compound	space group	system	theory	remark	result
monoclinic HfO₂	-	defect pair of tungsten substituting for hafnium and an interstitial hydrogen atom, lowest-energy configuration for each charge state	hybrid DFT (HSE06)	the supercell may bias an open shell's anisotropy; not checked against measurements	lowest principal value of the elastic dipole (positive if it expands the crystal) (charge +1, Fermi level at the valence band top) -4.2 eV; middle principal value of the elastic dipole (positive if it expands the crystal) (charge +1, Fermi level at the valence band top) -2.1 eV; highest principal value of the elastic dipole (positive if it expands the crystal) (charge +1, Fermi level at the valence band top) 0.9 eV
monoclinic Ga₂O₃	-	defect pair of a native oxygen interstitial and a native oxygen interstitial, lowest-energy configuration for each charge state	DD-r²SCAN	not checked against measurements	lowest principal value of the elastic dipole (positive if it expands the crystal) (charge -2, Fermi level at the valence band top) 7.9 eV; middle principal value of the elastic dipole (positive if it expands the crystal) (charge -2, Fermi level at the valence band top) 18.8 eV; highest principal value of the elastic dipole (positive if it expands the crystal) (charge -2, Fermi level at the valence band top) 28.3 eV
4H-SiC	-	defect pair of antisite carbon on the silicon sublattice and an interstitial oxygen atom, lowest-energy configuration for each charge state	hybrid DFT (HSE06)	not checked against measurements	lowest principal value of the elastic dipole (positive if it expands the crystal) (charge 0) -12.6 eV; middle principal value of the elastic dipole (positive if it expands the crystal) (charge 0) -7.0 eV; highest principal value of the elastic dipole (positive if it expands the crystal) (charge 0) 15.1 eV
alpha-Al₂O₃	R-3c	interstitial cobalt atom, lowest-energy configuration for each charge state	DD-r²SCAN	the supercell may bias an open shell's anisotropy; not checked against measurements	lowest principal value of the elastic dipole (positive if it expands the crystal) (charge +1, Fermi level at the valence band top) 11.2 eV; middle principal value of the elastic dipole (positive if it expands the crystal) (charge +1, Fermi level at the valence band top) 11.2 eV; highest principal value of the elastic dipole (positive if it expands the crystal) (charge +1, Fermi level at the valence band top) 27.7 eV
monoclinic ZrO2	P21/c	interstitial H next to interstitial H, in its lowest form at each charge	DFT (r2SCAN)	the pair may not be bound; not checked against measurements	lowest principal value of the elastic dipole (positive if it expands the crystal) (charge +2, Fermi level at the valence band top) -4.5 eV; middle principal value of the elastic dipole (positive if it expands the crystal) (charge +2, Fermi level at the valence band top) 0.8 eV; highest principal value of the elastic dipole (positive if it expands the crystal) (charge +2, Fermi level at the valence band top) 11.1 eV
diamond (C)	-	boron–vacancy pair, lowest-energy configuration for each charge state	hybrid DFT (HSE06)	-	lowest principal value of the elastic dipole (positive if it expands the crystal) (charge 0) -2.4 eV; middle principal value of the elastic dipole (positive if it expands the crystal) (charge 0) 2.8 eV; highest principal value of the elastic dipole (positive if it expands the crystal) (charge 0) 12.7 eV
wurtzite AlN	P63mc	C on N's site next to Si on Al's site, in its lowest form at each charge	DFT (r2SCAN)	the pair may not be bound; not checked against measurements	lowest principal value of the elastic dipole (positive if it expands the crystal) (charge +2, Fermi level at the valence band top) -6.3 eV; middle principal value of the elastic dipole (positive if it expands the crystal) (charge +2, Fermi level at the valence band top) 0.2 eV; highest principal value of the elastic dipole (positive if it expands the crystal) (charge +2, Fermi level at the valence band top) 12.6 eV
wurtzite GaN	P6₃mc	defect pair of magnesium substituting for gallium and a nitrogen vacancy defect, lowest-energy configuration for each charge state	DD-r²SCAN	not checked against measurements	lowest principal value of the elastic dipole (positive if it expands the crystal) (charge 0) 0.5 eV; middle principal value of the elastic dipole (positive if it expands the crystal) (charge 0) 0.5 eV; highest principal value of the elastic dipole (positive if it expands the crystal) (charge 0) 1.0 eV
beta-Si₃N₄	-	native nitrogen interstitial, lowest-energy configuration for each charge state	DFT (r2SCAN)	the supercell may bias an open shell's anisotropy; not checked against measurements	lowest principal value of the elastic dipole (positive if it expands the crystal) (charge 0) 8.4 eV; middle principal value of the elastic dipole (positive if it expands the crystal) (charge 0) 15.3 eV; highest principal value of the elastic dipole (positive if it expands the crystal) (charge 0) 30.3 eV
bcc Mo	-	tin–vacancy pair, most stable configuration on the diffusion path	DFT (PBEsol)	this method missed its lab check	lowest principal value of the elastic dipole (positive if it expands the crystal) -7.5 eV; middle principal value of the elastic dipole (positive if it expands the crystal) -2.4 eV; highest principal value of the elastic dipole (positive if it expands the crystal) -2.4 eV
diamond cubic Si	Fd-3m	defect pair of a substitutional boron atom and a substitutional antimony atom, lowest-energy configuration for each charge state	DD-r²SCAN	-	lowest principal value of the elastic dipole (positive if it expands the crystal) (charge 0) -4.0 eV; middle principal value of the elastic dipole (positive if it expands the crystal) (charge 0) -4.0 eV; highest principal value of the elastic dipole (positive if it expands the crystal) (charge 0) -2.5 eV
alpha-quartz SiO₂	-	defect pair of boron substituting for silicon and an interstitial copper atom, lowest-energy configuration for each charge state	DD-r²SCAN	the supercell may bias an open shell's anisotropy; not checked against measurements	lowest principal value of the elastic dipole (positive if it expands the crystal) (charge +1, Fermi level at the valence band top) -6.0 eV; middle principal value of the elastic dipole (positive if it expands the crystal) (charge +1, Fermi level at the valence band top) -3.2 eV; highest principal value of the elastic dipole (positive if it expands the crystal) (charge +1, Fermi level at the valence band top) 1.4 eV
ordered Hf₀.₅Zr₀.₅O₂	Pc	interstitial indium atom, alloy with ordered site occupancies, in the most stable geometry found along its diffusion pathway	DFT (PBEsol)	a rival form or path lies close; not checked against measurements	lowest principal value of the elastic dipole (positive if it expands the crystal) (charge +1, Fermi level at the valence band top) 18.3 eV; middle principal value of the elastic dipole (positive if it expands the crystal) (charge +1, Fermi level at the valence band top) 27.0 eV; highest principal value of the elastic dipole (positive if it expands the crystal) (charge +1, Fermi level at the valence band top) 31.4 eV
c-BN	-	defect pair of a boron vacancy defect and an interstitial hydrogen atom, lowest-energy configuration for each charge state	DFT (r2SCAN)	not checked against measurements	lowest principal value of the elastic dipole (positive if it expands the crystal) (charge 0) 4.2 eV; middle principal value of the elastic dipole (positive if it expands the crystal) (charge 0) 4.2 eV; highest principal value of the elastic dipole (positive if it expands the crystal) (charge 0) 8.1 eV
B20 CoSi	P213	Zn on Co's site	RPBE	not checked against measurements	lowest principal value of the elastic dipole (positive if it expands the crystal) 6.6 eV; middle principal value of the elastic dipole (positive if it expands the crystal) 6.6 eV; highest principal value of the elastic dipole (positive if it expands the crystal) 9.9 eV
A-type La₂O₃	-	interstitial potassium atom, most stable configuration on the diffusion path	hybrid DFT (HSE06)	not checked against measurements	lowest principal value of the elastic dipole (positive if it expands the crystal) (charge +1, Fermi level at the valence band top) 8.1 eV; middle principal value of the elastic dipole (positive if it expands the crystal) (charge +1, Fermi level at the valence band top) 13.6 eV; highest principal value of the elastic dipole (positive if it expands the crystal) (charge +1, Fermi level at the valence band top) 13.6 eV
InGaZnO₄	P2/m	interstitial silver atom, cation-ordered cell, lowest-energy image of the migration path	hybrid DFT (HSE06)	a rival form or path lies close; not checked against measurements	lowest principal value of the elastic dipole (positive if it expands the crystal) (charge +1, Fermi level at the valence band top) 17.3 eV; middle principal value of the elastic dipole (positive if it expands the crystal) (charge +1, Fermi level at the valence band top) 19.2 eV; highest principal value of the elastic dipole (positive if it expands the crystal) (charge +1, Fermi level at the valence band top) 30.8 eV
cubic Y₂O₃	Ia-3	defect pair of nitrogen substituting for oxygen and an oxygen vacancy defect, lowest-energy configuration for each charge state	DFT (r2SCAN)	not checked against measurements	lowest principal value of the elastic dipole (positive if it expands the crystal) (charge -1, Fermi level at the valence band top) 3.4 eV; middle principal value of the elastic dipole (positive if it expands the crystal) (charge -1, Fermi level at the valence band top) 4.6 eV; highest principal value of the elastic dipole (positive if it expands the crystal) (charge -1, Fermi level at the valence band top) 6.7 eV
bixbyite In2O3	Ia-3	Rh on In's site, in its lowest form at each charge	DD-r²SCAN	the supercell may bias an open shell's anisotropy; not checked against measurements	lowest principal value of the elastic dipole (positive if it expands the crystal) (charge +2, Fermi level at the valence band top) -7.3 eV; middle principal value of the elastic dipole (positive if it expands the crystal) (charge +2, Fermi level at the valence band top) -4.4 eV; highest principal value of the elastic dipole (positive if it expands the crystal) (charge +2, Fermi level at the valence band top) -2.0 eV
zinc-blende Si₀.₅Ge₀.₅	F-43m	defect pair of boron substituting for silicon and a silicon vacancy defect, chemically ordered alloy, most stable configuration at every charge state	hybrid DFT (HSE06)	the spin is unsure; the pair may not be bound; not checked against measurements	lowest principal value of the elastic dipole (positive if it expands the crystal) (charge -2, Fermi level at the valence band top) -17.4 eV; middle principal value of the elastic dipole (positive if it expands the crystal) (charge -2, Fermi level at the valence band top) -15.6 eV; highest principal value of the elastic dipole (positive if it expands the crystal) (charge -2, Fermi level at the valence band top) -10.6 eV